Calculated properties

When Ti3N3F2 in I4/mmm (double counting: following, bands: r2scan, kelvin: 600, wavelength: 633) is calculated with r2SCAN+DMFT at 600 K with no U on the anions, paramagnetic, from the conductivity under 0.5 eV, the plasma energy ħω_p from σ1(ω) below 0.5 eV in dynamical mean-field theory is 3.25 eV.
When BiMn2Te in P4/nmm (double counting: fixed, bands: r2scan, kelvin: 600, wavelength: 5000) is calculated with r2SCAN+DMFT at 600 K with no U on the anions and a fixed double counting, paramagnetic, from the conductivity under 0.5 eV, the plasma energy ħω_p from σ1(ω) below 0.5 eV in dynamical mean-field theory is 2.35 eV.
We ran r2SCAN+DMFT at 600 K with no U on the anions, paramagnetic, from the conductivity under 0.5 eV on SnIn6ScNi4O16 in P2/m (double counting: following, bands: r2scan, kelvin: 600, wavelength: 5000) and found that its plasma energy ħω_p from σ1(ω) below 0.5 eV in dynamical mean-field theory is 2.25 eV.
When Li2Ba3Fe4As6 in C2/m is calculated with r2SCAN+DMFT at 600 K with no U on the anions and a fixed double counting, paramagnetic, from the conductivity under 0.5 eV (remark: as a metal, which may be false), the plasma energy ħω_p from σ1(ω) below 0.5 eV in dynamical mean-field theory is 2.22 eV.
When FeCoP2 in Pmn21 (double counting: fixed, bands: r2scan, kelvin: 600, wavelength: 5000) is calculated with r2SCAN+DMFT at 600 K with no U on the anions and a fixed double counting, paramagnetic, from the conductivity under 0.5 eV, the plasma energy ħω_p from σ1(ω) below 0.5 eV in dynamical mean-field theory is 2.90 eV.
When Ti4N5 in I4/m (double counting: following, bands: r2scan, kelvin: 600, wavelength: 5000) is calculated with r2SCAN+DMFT at 600 K with no U on the anions, paramagnetic, from the conductivity under 0.5 eV, the plasma energy ħω_p from σ1(ω) below 0.5 eV in dynamical mean-field theory is 3.56 eV.
We ran r2SCAN+DMFT at 600 K with no U on the anions, paramagnetic, from the conductivity under 0.5 eV on Ni5SiO8 in C2/m (double counting: following, bands: r2scan, kelvin: 600, wavelength: 633) (remark: as a metal, which may be false) and found that its plasma energy ħω_p from σ1(ω) below 0.5 eV in dynamical mean-field theory is 1.10 eV.
We ran r2SCAN+DMFT at 600 K with no U on the anions, paramagnetic, from the conductivity under 0.5 eV on VTiO4 in Cmmm (double counting: following, bands: r2scan, kelvin: 600, wavelength: 5000) and found that its plasma energy ħω_p from σ1(ω) below 0.5 eV in dynamical mean-field theory is 2.24 eV.
We ran r2SCAN+DMFT at 600 K with J = 1.3 eV, no U on the anions and a fixed double counting, paramagnetic, from the conductivity under 0.5 eV on Mn2CuTe3 in Imm2 (j: 1.3, double counting: fixed, bands: r2scan, kelvin: 600, wavelength: 5000) and found that its plasma energy ħω_p from σ1(ω) below 0.5 eV in dynamical mean-field theory is 2.50 eV.